DFT results

monoclinic Hf2S4Se2Sn (Cm) by LDA → atomic volume 21.9 Å³ per atom
rhombohedral AsIn5N2P2 (R3m) by r²SCAN → atomic volume 21.9 Å³ per atom
rhombohedral AuO2Rh (R-3m) by LDA (remark: without LO-TO splitting) → maximum zone-center phonon frequency (no LO-TO splitting) 644 1/cm
body-centered cubic sulfur(VI) fluoride, P = 4 GPa by MACE-MPA-0+D3(BJ) (machine-learned potential) (remark: without LO-TO splitting) → maximum zone-center phonon frequency (no LO-TO splitting) 816 1/cm
triclinic Al3GaO4 (P1), uniaxially strained by +2.4% along [001], zero transverse strain by GGA-PBEsol → lowest zone-center optical phonon frequency (negative if imaginary) 147.0 1/cm, average ε∞ 4.303, long-wavelength refractive index n∞ averaged over polarisation directions 2.074
monoclinic AlIn2N4Sc (P2/m) by r²SCAN → length of lattice vector a 5.489 Å, lattice parameter b 3.180 Å, cell parameter along the c axis 5.495 Å, crystal density 6.563 g/cm3, mean nearest-neighbour (NN) spacing 2.192 Å, angle β between the conventional lattice vectors a and c 109.4 °
orthorhombic AsGa2In2Sb3 (Pmm2) by N12 → atomic volume 30.0 Å³ per atom
Na2HgTe2 (I4/mmm) by GGA-PBEsol → static dielectric constant 8.7
monoclinic GdOSi (C2/m), +1% [11-20] uniaxial strain by GGA-PBEsol → length of lattice vector a 6.617 Å, lattice parameter b 3.798 Å, cell parameter along the c axis 8.609 Å, crystal density 6.394 g/cm3, mean nearest-neighbour (NN) spacing 2.307 Å, shortest bond length from Si to its first coordination sphere 2.397 Å
cubic AgBr6Cs2Y (Fm-3m) by GGA-PBEsol (remark: without LO-TO splitting) → maximum zone-center phonon frequency (no LO-TO splitting) 195 1/cm
hexagonal MoN6Nb2Zr3 (P-6m2) by PET-MAD-S 1.6 (machine-learned potential) → compression modulus 247 GPa
rhombohedral In4NSb3 (R3m) by HSE → formation energy from the elements 0.16 eV/atom
hexagonal AuSiY (P-62m) by LDA → formation energy from the elements -0.90 eV/atom
CsMgAgSe2 (Cmme) by N12 → formation energy from the elements -0.83 eV/atom
Cd3HgS3Se (Amm2) by MACE-MPA-0 (machine-learned potential) → atomic volume 27.5 Å³ per atom
rhombohedral AlGa2N5Sc2 (R3m) by MACE-MPA-0 (machine-learned potential) → atomic volume 10.2 Å³ per atom